DFT results

With DFT (r2SCAN), we obtain for Sr₂PdCuGa₄ (space group Amm2, #38) a CIE L* of 74, an a* (CIELAB colour) of 7, a color parameter b* of 0.00 and a C* of 7.
With DFT (r2SCAN), we obtain for Zr₄SnC₂S (space group P6̄m2, #187) a free-carrier plasma energy without interband screening of 3.55 eV, a lowest of the three principal unscreened plasma energies of 2.12 eV, a position of the lowest plasmon resonance of 19.06 eV, a plasmonic figure of merit −ε′/ε″ at 633 nm of 0.06, a solar absorptivity of the opaque material of 46 % and a luminous transmittance of a 10 nm thick film of 32 %.